Computed values

Compound; Symmetry; System; Method; Remark; Result
Nb2PdS2Se4; C2/m; neutral selenium vacancy defect (VSe) (next to 2 Nb and 1 Pd), calculated in a cell of 27 atoms; DFT (r2SCAN); -; average DOS within approximately ±0.4 eV of the Fermi level 0.331 states/eV per atom
delta′-niobium nitride; -; boron-on-nitrogen substitution (BN), 1 of 18 replaced; vdW-DF3-opt1; -; average DOS within approximately ±0.4 eV of the Fermi level 0.269 states/eV per atom
MgHg2Te3; Cc; (010) surface, 20.6 Å film; DFT (PBEsol); -; surface energy σ 0.27 J/m²
Sn3Nb2S10; C2/m; ultrathin sheet, 1L; rev-vdW-DF2; -; ΔHf -0.65 eV/atom
ScGeBiTe4; R3m; ultrathin sheet, 1L; hybrid DFT (HSE06); doubtful; CBM depth below vacuum 4.92 eV
MnFe2PtNi12; I4/mmm; neutral Mn-on-Ni antisite (next to 4 Fe and 8 Ni), 32-atom cell; DFT (r2SCAN); -; "average DOS within approximately ±0.4 eV of the Fermi level 0.689 states/eV per atom; spin polarization ratio near the Fermi energy -54.82 %; net μ_spin per cell 40.06 μ_B; maximum spin magnetic moment on a single atom 3.774 μ_B"
Mo3TiN4; P6_3/mmc; oxygen-on-nitrogen substitution (ON) (next to 6 Mo), 1 of 16 replaced; MS-PBEl; -; average DOS within approximately ±0.4 eV of the Fermi level 0.462 states/eV per atom
Ga3AlMn4Ge4; I4mm; -; hybrid DFT (HSE06); doubtful; mixing enthalpy with respect to P4/nmm MnGaGe and P4/nmm MnAlGe 2.849 meV per atom
MnPt2Cu5; Pbam; neutral Pt-on-Mn antisite, 32-atom cell, from the pure elements; SevenNet-l3i5 (machine-learned potential); -; formation energy E_f 0.19 eV
Pt6SiGe; Cm; -; MS-PBEl; -; theoretical bandgap 0.00 eV
Lu2O2Se (lutetium oxyselenide); P6_3/mmc; -; SCAN+rVV10; doubtful: it includes the strain energy of another functional's geometry; ΔHf -3.39 eV/atom
InMg2PN4; Pmn2_1; -; DFT (PBEsol); -; "GH 77.76 GPa; Hill-averaged Young's modulus 199.4 GPa; Poisson's ratio (Hill) 0.282; polycrystalline longitudinal elastic wave velocity vl 7.660 km s⁻¹; vt (polycrystal) 4.221 km s⁻¹; ΘD (elastic) 613.3 K"
YCaNaF6; P3; neutral fluorine vacancy defect (VF) (next to 2 Ca, 8 F, 1 Na and 1 Y), 27-atom host supercell, chemical potentials taken from the elemental phases; hybrid DFT (HSE06); -; formation energy E_f 6.80 eV
HgTl2GeBr6; R3; lead-on-thallium substitution (PbTl) (site 1 of 2), 1 of 6 replaced; DFT (r2SCAN); doubtful; "net μ_spin per cell 0.125 μ_B; maximum spin magnetic moment on a single atom 0.045 μ_B"
cubic perovskite strontium ferrate(IV); Pm-3m; zirconium-on-strontium substitution (ZrSr), dopant: Zr, 25%; DFT (r2SCAN); doubtful: the result may have an error that comes from the set-up or the analysis; mean dopant-site bond length (CN = 12) 2.535 angstrom
TaIr2Ga; I4/mmm; -; DFT (r2SCAN); -; "average DOS within approximately ±0.2 eV of the Fermi level 0.192 states/eV per atom; mean magnitude of the group velocity on the Fermi surface 4.550 10⁵ m/s"
SnLa4SbSe2; P2/m; neutral lanthanum vacancy defect (VLa) (next to 1 Sb, 3 Se and 2 Sn), 32-atom host supercell, chemical potentials taken from the elemental phases; hybrid DFT (HSE06); doubtful: it includes the strain energy of another functional's geometry; formation energy E_f 4.06 eV
Os2W3Cr3S8; P1; -; DFT (PBEsol); -; theoretical bandgap 0.00 eV
NiFeCaSi2; I-4m2; (100) slab, film thickness 5.8 Å; WC; doubtful: it includes the strain energy of another functional's geometry; surface energy σ 1.92 J/m²
Y2SiSe; R-3m; (11-20) surface, 12.1 Å film; DFT (PBEsol); -; average DOS within approximately ±0.2 eV of the Fermi level 0.425 states/eV per atom
HgIn4As4Se; R3m; Pb substituting for In (site 2 of 4), 25% Pb; DFT (PBEsol); -; theoretical gap between the highest occupied and lowest unoccupied levels 0.000 eV
ScYN2; R-3m; -; DFT-LDA; doubtful: it includes the strain energy of another functional's geometry; ΔHf -2.22 eV/atom
Mg2BaS3; Immm; (010) slab, film thickness 10.3 Å; hybrid DFT (HSE06); -; theoretical bandgap 3.08 eV
Bi2O2ClBr; P4mm; ultrathin sheet, 1L; r2SCAN+D3(BJ); -; CBM depth below vacuum 4.61 eV